Computed values

compound, space group, system, functional, surface formation energy [J/m^2]
VNbC2 (10-10) surface, R-3m, 3.6 Å film, PET-OMat-S (machine-learned potential), 2.46